[r2SCAN] CsNa2Ge2Cl7 (space group Fmm2): formation energy = -1.56 eV per atom
[r2SCAN] monoclinic NaBa2La2AsS4 (space group C2/m): formation energy = -2.13 eV per atom
[HSE06] rhombohedral YScN2 (space group R-3m): calculated band gap = 0.95 eV
[r2SCAN] antifluorite dicalcium germanide: density = 2.75 g/cm³, energy above competing phases = -75 meV/atom, cohesive energy = 3.41 eV/atom
[G0W0 with spin-orbit coupling] rhombohedral actinium(III) bromide (space group R-3c): calculated band gap = 7.04 eV
[r2SCAN] orthorhombic OsBeGe (space group Fdd2): bulk modulus = 226 GPa
[r2SCAN] orthorhombic KInBiSb2P (space group Pnma): net magnetic moment = 0.00 μB per atom
[a model fitted to full electron-phonon transport (PBEsol, on bands fitted to HSE06's)] trigonal KPrCdZnS4 (space group P3m1), carriers: electrons: best power factor with electrons, as a mean over directions, by a model fitted to full matrix elements = 5.7 μW/(cm K²)
[r2SCAN] monoclinic Na2Pt2Ge (space group C2/c): width of the hyperbolic range of photon energy = 0.00 eV, chroma C* = 4, lightness L* = 74, redness a* = -3, yellowness b* = 3, least plasma energy over polarisations = 2.07 eV
[a photodiode's simulation (drift-diffusion, with HSE06's gap and AMSET on r²SCAN's bands)] Sr3SnS4 (space group R3m), wavelength: 580, thickness: 500, diameter: 5, bias: 0, gap: HSE06, bands: semilocal: photodiode bandwidth = 20.65 GHz, quantum efficiency at 580 nm = 99 %, bandwidth-efficiency product = 20.51 GHz, saturation current density = 2875.0 A/cm²
[TASK] rhombohedral AlRhSe3 (space group R3m): calculated band gap = 1.21 eV
[Boltzmann equation in PET-MAD, on a structure that the potential relaxed and DFT didn't] rhombohedral BaRu3PtAs12 (space group R-3), temperature: 300, grain: 50: mean lattice thermal conductivity in grains of 50 nm at 300 K by the Boltzmann equation in a learned potential = 4.20 W/(m K)
[r2SCAN] TlInGaPb3 (space group Pmmn): density = 9.82 g/cm³, cohesive energy = 2.60 eV/atom, states at Fermi level = 0.429 per eV per atom
[r²SCAN+rVV10] V2O5 (space group C2), (001) surface: ionization potential = 7.86 eV
[HSE06+D3] InGaSe2 (space group R3m): net magnetic moment = 0.00 μB per atom
[r2SCAN] orthorhombic CsPt9CuSiAs2 (space group Amm2): formation energy = -0.42 eV per atom